First-principles data

Ca₄N₂HI (R3̄m, rhombohedral); r2SCAN+SOC; V/N: 19.3 Å³/atom
BaAgAl₂Si (Imm2, orthorhombic); PET-MAD-S 1.6 (machine-learned potential); lowest optical-branch frequency at the BZ center (negative for an imaginary mode): 57.53 cm-1
Na2PbCdCl6 (R3), +1.5% uniaxial strain along [1-100], other dimensions held; GW (G0W0@HSE06); calculated direct gap E_g,dir: 6.116 eV
ZrSi₄C₅ (I4̄, tetragonal), on the lattice of TiSi4C5; HSE; calculated direct gap E_g,dir: 2.820 eV
NaLa₂TaS₄O₂ (P1, triclinic); MACE-MPA-0+D3(BJ) (machine-learned potential) (remark: doubtful); V/N: 20.6 Å³/atom
Nb₂Pt (I4/mcm, tetragonal), at 12 GPa; PET-MAD-S 1.6 (machine-learned potential); V/N: 16.8 Å³/atom
Nb₂IrCu (P4/mmm, tetragonal), on the lattice of Nb2IrPd; r²SCAN; ρ_0λ within the basal plane: 5.890 10⁻¹⁶ Ω m²; c-axis resistivity–mean free path product: 11.49 10⁻¹⁶ Ω m²
Be2ZnCdTe4 (Pm); GGA-PBEsol; conduction-band effective mass: 0.39 m₀
Cd2SrBr6 (P-62m); GGA-PBEsol (remark: doubtful); harmonic mean of the directional hole effective masses: 1.383 m₀
PdNiP (P6̄2m, hexagonal); r²SCAN; mass per unit volume: 8.702 g/cm3; nearest-neighbor distance averaged over all atoms: 2.330 Å; cell parameter a: 5.980 Å; unit-cell parameter c: 3.625 Å; average distance from the Pd site to its 11 nearest neighbors: 2.664 Å
MgGaInSe2Te2 (C2); r²SCAN; static dielectric constant: 9.8
NaLaTe₂ (R3̄m, rhombohedral); GGA-PBEsol; highest phonon frequency at q = 0 for the cell used in the calculation: 153.6 cm-1
TiAgF₆ (P1̄, triclinic), +1.5% biaxial strain in the (001) plane; PBEsol+SOC; largest on-site spin moment: 0.583 μ_B; largest magnitude of the atomic orbital moment μ_L: 0.114 μ_B
Ga₆P₂AsSb₃ (P3m1, trigonal), +3.6% uniaxial strain along [0001]; LC-ωPBE; calculated band gap: 4.29 eV
Y₂ScAg₃O₆ (C2/m, monoclinic); r²SCAN (remark: doubtful); harmonic mean of the directional hole effective masses: 0.812 m₀
Sr₃CdIn₂ (P4/mmm, tetragonal); GGA-PBEsol; DOS within ~0.2 eV of E_F: 0.629 states/eV per atom; Hill shear modulus: 19.51 GPa; Young's modulus (Voigt–Reuss–Hill average): 48.18 GPa; second-order elastic constant C11: 45.27 GPa; second-order elastic constant C12: 20.56 GPa; second-order elastic constant C13: 24.25 GPa